Ta₄PdCo₂Se₁₂ (C2/m, no. 12), relaxed using the r2SCAN functional, b the shortest axis and c the longest by r2SCAN + Boltzmann transport with a constant mean free path (remark: this method missed its lab check; without dispersion, so weakly bound layers or chains may lie too far apart; its Fermi surface is small, so slight doping could change this greatly; may not be converged; the bands' parts of the mean Hall coefficient nearly cancel, so unequal scattering could change even its sign; so anisotropic that a polycrystal's value can lie far from the mean; numerically unsure, as it hardly conducts in one direction) → ordinary weak-field Hall coefficient at 295 K (negative if electron-like) (averaged over directions) -82.7 ×10⁻¹⁰ m³/C
vanadium diphosphide (C2/m, no. 12), cell edges ordered b < c < a by r2SCAN + Boltzmann transport with electron-phonon scattering (remark: this method missed its lab check on Hall coefficients for a constant mean free path) → ordinary weak-field Hall coefficient at 295 K (negative if electron-like) (averaged over directions) -81.3 ×10⁻¹⁰ m³/C, phonon-limited Hall mobility at 295 K (from the means over directions) 130 cm²/(V s)
Cd₂Cu₉Ca (P4/mbm, no. 127), after r2SCAN structural relaxation by HSE06 + Boltzmann transport with a constant mean free path (remark: the same calculation in r2SCAN missed its lab check) → ordinary weak-field Hall coefficient at 295 K (negative if electron-like) (field along a) -0.842 ×10⁻¹⁰ m³/C, ordinary weak-field Hall coefficient at 295 K (negative if electron-like) (field along c) -2.05 ×10⁻¹⁰ m³/C, ordinary weak-field Hall coefficient at 295 K (negative if electron-like) (averaged over directions) -1.25 ×10⁻¹⁰ m³/C